Computed values

Q: What does PBEsol give for the band of the O-H stretch of OH bonded to Si (the lower in wavenumber of 2 such; 2 modes per cell) at the reacting site after the step O-HfCl3* + Me2NNH2 → O-HfCl2(NHNMe2)* + HCl (earlier: HfCl4 binds at O-H and loses Cl as HCl) on (101)-oriented alpha-cristobalite SiO2 with 4.9 Q3 Si-OH surface sites per nm² (cell covering 1.6 square nanometres) (remark: such values missed their lab check in r2SCAN+rVV10; the product may have lower forms)?
A: The intensity-weighted mean harmonic frequency is 3639 cm⁻¹.